compound  case  functional  remark  work function after adsorption [eV]
clean Si-Co-Si trilayer-terminated CoSi2(111)  reacted MoOCl4 (split into Cl2MoO (on Co and Si), Cl (on Si) and Cl (on Co and Si)), coverage 0.91 per nm²  r2SCAN on r2SCAN+rVV10 geometries  other products may be lower  5.54